| Crystal | Space group | Method | Magnetic moment [μB per atom] |
|---|---|---|---|
| Hf6CN3 | Pm, #6 | r²SCAN | 0.0 |
| Hf3GeO8 | I-42m, #121 | r²SCAN | 0.0 |